e + HfOCl → O + HfCl+ + 2e (dissociative ionization, gas phase) was studied in ωB97M-V//ωB97X-D3(BJ) (remark: not checked against measurements; spin-contaminated), where its thermodynamic energy threshold E_thr at 0 K equals 14.29 eV.
the gas-phase reaction e + ZrCl(OH)3 → OH⁺ + ZrCl(OH)2 + 2e was studied in CCSD(T)//ωB97X-D3(BJ) (remark: not checked against measurements), where its thermodynamic energy threshold E_thr at 0 K equals 18.35 eV.
Within CCSD(T)//ωB97X-D3(BJ), dissociative ionization of gaseous La(OH) by electron impact yielding La⁺ + OH + 2 e⁻ (remark: not checked against measurements; an atom's spin-orbit lowering may be too small) is found to have a thermodynamic energy threshold E_thr at 0 K of 11.11 eV.
the gas-phase dissociative ionization e⁻ + EtCpH → EtCp⁺ + H + 2 e⁻ (parent molecule: 1-ethylcyclopentadiene) was studied in PBE0-D3(BJ)//ωB97X-D3(BJ) (remark: a ground state's spin is unsure), where its thermodynamic energy threshold E_thr at 0 K equals 11.09 eV.
Within ωB97M-V//ωB97X-D3(BJ), the gas-phase dissociative electron attachment e⁻ + Ru(CO)4(PH3) → Ru(CO)3(PH3)⁻ + CO (remark: not checked against measurements) is found to have a thermodynamic energy threshold E_thr at 0 K of -0.01 eV.
dissociative electron attachment to gas-phase BH(CO) yielding B(CO)⁻ + H was studied in PBE0-D3(BJ)//ωB97X-D3(BJ) (remark: not checked against measurements), where its thermodynamic energy threshold E_thr at 0 K equals 2.69 eV.
Within B2GP-PLYP-D3(BJ)//ωB97X-D3(BJ), the gas-phase ion-pair formation e⁻ + Mo(NtBu)(OH) → Mo(OH)⁻ + NtBu⁺ (rearranged) + e⁻ (remark: not checked against measurements) is found to have a thermodynamic energy threshold E_thr at 0 K of 10.57 eV.
the process GaCl2Br(g) + e⁻ → GaClBr(g) + Cl⁺(g) + 2e⁻ was studied in CCSD(T)//ωB97X-D3(BJ) (remark: not checked against measurements), where its thermodynamic energy threshold E_thr at 0 K equals 17.02 eV.
the gas-phase dissociative electron attachment e⁻ + SiMeBr → SiMe + Br⁻ was studied in CCSD(T)//ωB97X-D3(BJ) (remark: not checked against measurements), where its thermodynamic energy threshold E_thr at 0 K equals 0.54 eV.
the gas-phase dissociative electron attachment e⁻ + MoCpH2 → MoCpH⁻ + H was studied in ωB97M-V//ωB97X-D3(BJ) (remark: not checked against measurements), where its thermodynamic energy threshold E_thr at 0 K equals 1.97 eV.
Within PBE0-D3(BJ)//ωB97X-D3(BJ), the gas-phase dissociative ionization e⁻ + Si(iBu)F2 → SiF2⁺ + iBu + 2 e⁻ (remark: not checked against measurements) is found to have a thermodynamic energy threshold E_thr at 0 K of 12.40 eV.
the gas-phase reaction e + SiCl2(OH) → OH⁺ + SiCl2 + 2e was studied in B2GP-PLYP-D3(BJ)//ωB97X-D3(BJ) (remark: not checked against measurements), where its thermodynamic energy threshold E_thr at 0 K equals 16.51 eV.
the gas-phase dissociative ionization e⁻ + CF3OH → CF2OH + F⁺ + 2 e⁻ (parent molecule: trifluoromethanol) was studied in r²SCAN-D4//ωB97X-D3(BJ), where its thermodynamic energy threshold E_thr at 0 K equals 22.83 eV.
dissociative electron attachment to gas-phase MoCl2(OH) yielding MoCl(OH)⁻ + Cl was studied in B2GP-PLYP-D3(BJ)//ωB97X-D3(BJ) (remark: not checked against measurements), where its thermodynamic energy threshold E_thr at 0 K equals 2.72 eV.
the gas-phase dissociative ionization e⁻ + BCl2(OPh) → BCl(OPh) + Cl⁺ + 2 e⁻ was studied in B2GP-PLYP-D3(BJ)//ωB97X-D3(BJ) (remark: not checked against measurements), where its thermodynamic energy threshold E_thr at 0 K equals 17.97 eV.
e + NbS2 → S + NbS+ + 2e (dissociative ionization, gas phase) was studied in r²SCAN-D4//ωB97X-D3(BJ) (remark: not checked against measurements), where its thermodynamic energy threshold E_thr at 0 K equals 12.64 eV.
Within ωB97M-V//ωB97X-D3(BJ), the gas-phase dissociative ionization e⁻ + SnMe2I → SnMe2 + I⁺ + 2 e⁻ (remark: not checked against measurements) is found to have a thermodynamic energy threshold E_thr at 0 K of 12.08 eV.
Ag⁻ formation from gaseous Ag(N2) by electron attachment with loss of neutral N2 was studied in B2GP-PLYP-D3(BJ)//ωB97X-D3(BJ) (remark: not checked against measurements), where its thermodynamic energy threshold E_thr at 0 K equals -1.13 eV.
Within ωB97M-V//ωB97X-D3(BJ), the gas-phase dissociative electron attachment e⁻ + AlMeBr2 → AlBr2⁻ + CH3 (remark: not checked against measurements) is found to have a thermodynamic energy threshold E_thr at 0 K of 1.00 eV.
Within PBE0-D3(BJ)//ωB97X-D3(BJ), the gas-phase dissociative ionization e⁻ + Co(allyl)(CO)2 → Co(CO)2⁺ + allyl + 2 e⁻ (remark: not checked against measurements) is found to have a thermodynamic energy threshold E_thr at 0 K of 9.29 eV.
Within CCSD(T)//ωB97X-D3(BJ), the gas-phase dissociative ionization e⁻ + MoBr2(CO) → MoBr(CO)⁺ + Br + 2 e⁻ (remark: not checked against measurements) is found to have a thermodynamic energy threshold E_thr at 0 K of 10.92 eV.
the gas-phase ion-pair formation e⁻ + WI6 → WI5⁺ + I⁻ + e⁻ was studied in PBE0-D3(BJ)//ωB97X-D3(BJ) (remark: not checked against measurements; a ground state's spin is unsure; the neutral has a lower form), where its thermodynamic energy threshold E_thr at 0 K equals 5.67 eV.
Within ωB97M-V//ωB97X-D3(BJ), MoCl(CO)⁻ formation through loss of neutral CO in DEA to gaseous MoCl(CO)2 (remark: not checked against measurements; a ground state's spin is unsure) is found to have a thermodynamic energy threshold E_thr at 0 K of -0.14 eV.
Within PBE0-D3(BJ)//ωB97X-D3(BJ), the gas-phase ion-pair formation e⁻ + Hdmae → (CH3)2NCH2CH2⁺ (rearranged) + OH⁻ + e⁻ (parent molecule: 2-dimethylaminoethanol) (remark: not checked against measurements) is found to have a thermodynamic energy threshold E_thr at 0 K of 7.10 eV.